According to DFT-PBEsol, Au2La3Sn4 in C2/m, No. 12 has a near-Fermi-level density of states (DOS, window half-width ≈ 0.2 eV) of 0.517 states/eV per atom, a Voigt–Reuss–Hill shear modulus of 33.25 GPa, a Young's modulus (Voigt–Reuss–Hill average) of 85.73 GPa, a polycrystalline Poisson's ratio ν (Hill average) of 0.289, a longitudinal sound velocity vl (polycrystalline) of 3.568 km s⁻¹ and a vt (polycrystal) of 1.943 km s⁻¹.